First-principles data

compound  space group  case  theory  remark  result
anatase-type TiO2 with Hf occupying 1 of the Ti sites in 8 formula units  -  (101) film at +2% biaxial strain, space group P1, the ideal anatase cell's axes  DFT (PBEsol)  the same calculation in PBEsol on the r2SCAN+rVV10 structure missed its lab check  aa component of the electronic dielectric tensor 6.61; electronic dielectric constant ε∞ along b 6.23; ε^∞_cc 5.89
rhombohedral ZnInGaO4  R3m  Fe_i defect  r²SCAN with HSE06 band edges  a lower state may be missing; less sure for a partly filled d or f shell; the host's gap may be too narrow  double donor level (2+/+) above Ev 2.91 eV; double donor level (2+/+) below Ec 0.12 eV
one Rh atom on a free-standing 1H-MoS2 sheet with a MoS3 vacancy complex cut from the top side, three S neighbours of the missing Mo being absent  -  -  rev-vdW-DF2 on r²SCAN+rVV10 geometries  the same calculation in r2SCAN+rVV10 missed its lab check  adsorption energy at the most stable site, relative to the isolated atom (positive = bound) 6.97 eV; relative energy of the deepest site (zero: adatom on pristine sheet) -3.69 eV
bond scission of adsorbed HCO that gives CH* and O* on iridium (111)  -  -  optB88-vdW//rev-vdW-DF2  not checked against measurements  reaction energy E_rxn, non-interacting separate adsorbates -0.21 eV
gas-phase dissociation TaCl4(OPh) → TaCl3(OPh) + Cl  -  -  B2GP-PLYP-D3(BJ)//ωB97X-D3(BJ)  not checked against measurements  BDE(0 K) 4.03 eV
the reaction CH3O* → CH3* + O* on Mo(111)  -  -  harmonic transition-state theory on RPBE//rev-vdW-DF2  -  base-10 logarithm of the forward reaction rate constant in s⁻¹ at 200 °C -0.5; base-10 logarithm of the forward reaction rate constant in s⁻¹ at 300 °C 1.8; base-10 logarithm of the forward reaction rate constant in s⁻¹ at 400 °C 3.5; log10 of the backward rate constant in site⁻¹ s⁻¹ at 300 °C and unit coverages -5.3
wurtzite AlN  -  Pt_i defect  r²SCAN with HSE06 band edges  a lower state may be missing; a further charge may be stable  most positive stable charge 4 e; q_min (lowest stable charge state) -2 e
cristobalite-like GeSe2  I-42d  La on Ge's site  hybrid DFT (HSE06)  not checked against measurements  most positive stable charge 1 e; q_min (lowest stable charge state) -1 e
YAG (Y3Al5O12)  Ia-3d  Ge_Y defect, μi = μi(pure element) for every species  hybrid DFT (HSE06)  a hybrid suits this metal reservoir poorly; not checked against measurements  formation energy for EF in the middle of the band gap 8.32 eV; preferred defect charge q with the electron chemical potential at mid-gap 1 e; defect formation energy at the valence band maximum (q = +1) 5.17 eV; defect formation energy at the valence band maximum (q = -1) 11.65 eV
cubic W  Im-3m  nitrogen interstitial migration  PBEsol + harmonic transition-state theory on rescaled r²SCAN geometries and vibrations  the same calculation in r2SCAN missed its lab check on diffusivities  log₁₀[D(100 °C)/(m² s⁻¹)] -17.4; log₁₀[D(400 °C)/(m² s⁻¹)] -12.7; log₁₀[D(800 °C)/(m² s⁻¹)] -10.5; Arrhenius activation energy Ea of diffusion at 400 °C 0.78 eV; log10 D0 (D0 in m²/s, T = 400 °C) -6.9
amorphous In-Ga-Zn-O (In:Ga:Zn = 5:1:6)  -  O atom (neighbours Ga at 1.88 Å (which has 4 O), Zn at 2.02 Å (4 O), In at 2.15 Å (6 O), Zn at 2.19 Å (5 O)), quenched, defect-free, sample ID 2, 1 eV broadening applied, energy calibrant: measured ZnO peak  LAK with a full core hole on r²SCAN geometries  not checked against measurements; a learned potential made the glass  oxygen K-edge photoabsorption cross section at peak 1 of 2 1.13 Mb; absolute height of the 2nd of 2 peaks in the oxygen K-edge absorption spectrum 0.86 Mb
amorphous In-Zn oxide (In:Zn = 1:1)  -  H atom (of a hydroxyl; nearest O at 1.040 and 1.45 Å; its O has In at 2.12 Å (which has 5 O), In at 2.16 Å (5 O), Zn at 2.46 Å (5 O)) at interstitial H (charge +1; as a hydroxyl; nearest metals Zn at 2.4 Å, In at 2.5 Å, Zn at 2.6 Å, In at 2.7 Å and Zn at 2.7 Å)  LAK on r²SCAN geometries  such values missed their lab check, which had only other elements; a learned potential made the glass; includes a lasting rearrangement of the glass  ²H quadrupole coupling constant C_Q 0.112 MHz; quadrupole asymmetry parameter η 0.12
SiOCH, modeled as methylated amorphous SiO2 with 2.8 Si-CH3 and 1.4 OH per nm²  -  reaction CHO2* + H2 → HCOOH + H* at a full inhibitor layer of HCOOH (bound by HCOOH + OH* → CHO2* + H2O; 1.4 per nm²), 1.45 nm² surface unit cell  r²SCAN+rVV10  one patch of a glass that a learned potential made; the slab may have a lower form  H–O separation at the saddle point for the bond that forms 1.36 Å; H–Si separation at the saddle point for the bond that forms 1.73 Å; H-H separation in the transition state, bond broken in the reaction 0.90 Å; dTS(O–Si) of the bond cleaved in the reaction 1.83 Å; lower bound on the imaginary frequency of the transition state 723 cm^-1; zero-point correction to the TS energy referenced to the separated reactants 0.15 eV
MgO  Fm-3m  F on O's site next to N on O's site, in its lowest form at each charge  DD-r²SCAN  the pair may not be bound; the supercell may bias an open shell's anisotropy; not checked against measurements  min eig(Pij), elastic dipole tensor, q = +2, EF − E_VBM = 0 (positive for expansion) 5.5 eV; middle of the three eigenvalues of the elastic dipole P, charge state q = +2, Fermi level pinned at the VBM, P > 0 for expansion 9.5 eV; highest elastic dipole principal value for the defect with charge +2, Fermi level at the top of the valence band (expansion positive) 10.7 eV
amorphous Al2O3 with 7.2 OH/nm²  -  reaction O-H* + Ru(EtCp)2 → O-Ru(EtCp)* + EtCpH (Ru(EtCp)2 = bis(ethylcyclopentadienyl)ruthenium) at a full inhibitor layer of bis(dimethylamino)dimethylsilane (bound by SiMe2(NMe2)2 + H* → SiC4H12N* + C2H7N; 1.8 per nm²), 1.11 nm² surface unit cell  r²SCAN+rVV10  not checked against measurements; one patch of a glass that a learned potential made; the slab has a lower form  ΔE‡ relative to the separated reactants 2.73 eV; activation barrier from the adsorbed state 3.44 eV; change in transition-state energy on inhibition, inhibited minus uninhibited, most favourable site on each surface 1.86 eV; adsorbed-product state energy with respect to the isolated reactants 2.36 eV; ΔEr for non-interacting reactants going to non-interacting products 3.09 eV
trigonal PtBi2  P31m  structure optimized with r2SCAN  LAK  without dispersion, so weakly bound layers or chains may lie too far apart  Sharvin conductance per unit area through the (0001) plane 0.273 ×10¹⁵ S/m²; Sharvin conductance per unit area through the (10-10) plane 0.235 ×10¹⁵ S/m²; Sharvin conductance per unit area through the (11-20) plane 0.241 ×10¹⁵ S/m²; Sharvin conductance per unit area through the (10-11) plane 0.269 ×10¹⁵ S/m²
the Σ59 (7-13)[11-2] symmetric tilt grain boundary in rock-salt ZrN  -  -  DFT (r2SCAN)  -  radius of the largest empty sphere, measured to the nearest atom center 2.33 Å
clean TiN(100) surface  -  reaction Hf(NMe2)4 → C8H23HfN4* + H* (by C-H scission, with the H going to the surface's N; Hf(NMe2)4 = tetrakis(dimethylamido)hafnium), at a gas pressure of 10 Pa, in a 1.16 nm² simulation cell  transition-state theory on r²SCAN+rVV10  this method missed its lab check on sticking probabilities; crowded by its periodic images; the product can fall back, so it assumes a further step that takes 1 s; with estimated vibrations  log10 of the site-normalized net reaction rate in s⁻¹ at 150 °C, with competing channels neglected -13.1; log10 of the site-normalized net reaction rate in s⁻¹ at 250 °C, with competing channels neglected -10.9; log10 of the site-normalized net reaction rate in s⁻¹ at 350 °C, with competing channels neglected -9.4; log10 of the site-normalized net reaction rate in s⁻¹ at 450 °C, with competing channels neglected -8.4
the reaction Ru(dmbd)* → Ru(CH3C(CH2)C(CH2)CH2)* + H* on Ru(10-15)  -  dmbd: 2,3-dimethylbutadiene  harmonic transition-state theory on RPBE//rev-vdW-DF2  the barrier may be too low, as DFT didn't follow the whole path  base-10 logarithm of the forward reaction rate constant in s⁻¹ at 200 °C 9.4; base-10 logarithm of the forward reaction rate constant in s⁻¹ at 300 °C 10.1; base-10 logarithm of the forward reaction rate constant in s⁻¹ at 400 °C 10.5; log10 of the backward rate constant in site⁻¹ s⁻¹ at 300 °C and unit coverages 5.3
V_O defect in a stack of a-SiO2 sandwiched between TaN(001) electrodes, with added O at an areal density of 4.0 nm⁻²  -  2.2 angstrom from the electrode's outer atomic plane at interface no. 1, bonding partners 1 Si and 1 Ta, 8.0×10¹³ per square centimetre  hybrid DFT (HSE06)  one site in one model; not checked against measurements  formation energy with EF at the electrode Fermi level, relative to O2 molecules 6.04 eV; energy change on moving this site's O atom to the closer interface (negative if energetically favorable) 2.67 eV
orthorhombic TaNiTe2  Pmna  crystal structure from r²SCAN, lattice constants ordered c < b < a  DFT (r2SCAN)  without dispersion, so weakly bound layers or chains may lie too far apart  Sharvin conductance per unit area through the (111) plane 0.235 ×10¹⁵ S/m²
the reaction Rh(CH2CHCH)* → Rh* + CH2CHCH* on Rh(111)  -  -  optB88-vdW//rev-vdW-DF2  the same calculation in rev-vdW-DF2 missed its lab check  energy barrier for the surface reaction from the adsorbed initial state 0.58 eV
amorphous Al2O3 on an amorphous InGaZn4O7 substrate  -  O atom (bonded to 1 H at 0.96 Å, 1 Al at 1.90 Å and 1 In at 2.26 Å; bonded to the added H; 1.2 Å into the amorphous Al2O3 from the interface) at an O vacancy with added 2 H (charge +2; 0.1 Å into the amorphous Al2O3 from the interface) in a stack  r²SCAN ΔSCF on HSE06 geometries  atoms' shifts narrowly missed their lab check; one small model of the interface; includes a wider rearrangement of the stack; atoms move off their sites; includes this model's interface dipole  O 1s binding energy shift relative to the average inside the defect-free amorphous InGaZn4O7 2.05 eV
gaseous RuO(OH)2⁺  -  doublet, cation of: dihydroxooxoruthenium  ωB97X-D3(BJ)  -  minimum center–ligand bond length r(Ru–O) 1.596 Å; longest center-to-ligand Ru–O distance 1.781 Å; minimum bond angle θ(O–Ru–O) 109 deg; largest oxygen–ruthenium–oxygen bond angle 121 deg